Relaxed structures from a DFT study of the aqueous oxidation of the Si-Si bond of SiH2F-SiH3 (a cluster model of silicon) by H2O2 with F⁻; 3 further explicit waters, its parts already together, multistep oxidation

They can include metastable forms and fragments. Learned potentials proposed many of the starting structures.

The reactants' complex (2 F, 13 H, 5 O and 2 Si atoms, charge -1, singlet), relaxed in B3LYP-D4 in a continuum of water:
22
pbc="F F F"
F -0.694 -4.064 0.474
Si -0.338 -2.625 -0.291
Si 0.429 -1.245 1.446
O 0.123 -0.509 -1.612
O -1.016 -0.048 -2.363
F 1.145 1.648 -0.893
O -2.62 0.821 -0.391
O -0.824 2.694 0.411
O 3.423 1.708 0.385
H -1.641 -2.276 -0.892
H 0.678 -3.05 -1.276
H 1.771 -0.695 1.128
H 0.541 -2.034 2.704
H -0.507 -0.119 1.687
H 0.572 0.362 -1.311
H 2.553 1.668 -0.096
H -1.658 0.226 -1.646
H -2.707 0.15 0.303
H -0.612 2.637 1.355
H -2.013 1.509 -0.009
H -0.025 2.319 -0.06
H 3.421 0.921 0.95

The products' complex (2 F, 13 H, 5 O and 2 Si atoms, charge -1, singlet), relaxed in B3LYP-D4 in a continuum of water:
22
pbc="F F F"
F 2.094 0.027 1.429
Si 0.368 -0.172 1.723
Si -0.792 -2.565 0.223
O 0.931 0.031 -1.927
O 0.254 -1.311 0.483
F -1.37 -0.326 2.068
O 3.094 1.322 -0.722
O -2.985 0.949 0.2
O -1.235 1.71 -1.853
H 0.663 -0.668 3.086
H 0.153 1.245 1.353
H -1.004 -3.344 1.467
H -0.164 -3.436 -0.799
H -2.098 -2.093 -0.293
H 0.738 -0.518 -1.139
H 1.719 0.553 -1.649
H 2.964 2.275 -0.602
H 2.784 0.917 0.119
H -2.349 1.198 -0.508
H -2.441 0.491 0.872
H -0.89 2.589 -1.636
H -0.434 1.127 -1.892

An intermediate (2 F, 13 H, 5 O and 2 Si atoms, charge -1, singlet), relaxed in B3LYP-D4 in a continuum of water:
22
pbc="F F F"
F -1.342 -2.24 0.506
Si -1.741 -0.683 -0.339
Si -1.799 0.426 1.74
O 1.606 1.175 0.849
O 2.333 0.099 0.221
F -2.115 0.859 -1.197
O 2.076 0.48 -2.534
O 1.245 -2.137 1.213
O 0.255 2.199 -1.276
H -2.99 -1.292 -0.867
H -0.499 -0.823 -1.139
H -1.49 1.881 1.65
H -0.884 -0.168 2.754
H -3.175 0.328 2.315
H 1.065 1.548 0.096
H -0.638 1.792 -1.302
H 1.885 -0.719 0.585
H 1.643 -0.286 -2.94
H 1.28 -2.113 2.181
H 2.21 0.225 -1.593
H 0.287 -2.231 0.996
H 0.787 1.68 -1.919

An intermediate (2 F, 13 H, 5 O and 2 Si atoms, charge -1, singlet), relaxed in B3LYP-D4 in a continuum of water:
22
pbc="F F F"
F 2.813 -2.408 -1.664
Si 1.628 -1.21 -1.246
Si 2.677 -0.688 0.797
O 0.671 1.391 -0.698
O 0.173 0.039 -0.816
F -1.732 0.197 -2.203
O -3.693 -0.048 -0.328
O -0.504 2.106 1.649
O -1.519 -0.432 1.405
H 1.924 -0.368 -2.434
H 0.491 -2.168 -1.31
H 3.812 0.258 0.592
H 3.266 -1.914 1.41
H 1.775 -0.081 1.812
H 0.283 1.686 0.172
H -0.843 0.121 -1.591
H -3.062 0.088 -1.071
H -4.121 0.812 -0.204
H 0.133 2.146 2.379
H -0.951 1.229 1.747
H -0.855 -0.437 0.683
H -2.368 -0.32 0.92
